| compound | symmetry | theory | result |
|---|---|---|---|
| rhombohedral V2Co3Ga2 | R-3m, No. 166 | DFT (r2SCAN) | K0 171 GPa |
| orthorhombic KLiBaF4 | Cmcm, No. 63 | DFT (r2SCAN) | electron effective mass 0.60 m0 |
| triclinic C10H14N8O2 | P-1, No. 2 | r2SCAN+rVV10 | mean C Bader volume 8.3 Å3; mean H Bader volume 3.8 Å3; mean O Bader volume 17.8 Å3; mean N Bader volume 14.2 Å3 |
| monoclinic Sc3Mg2Zn2 | C2/m, No. 12 | DFT (r2SCAN) | elastic tensor component C46 0.9 GPa |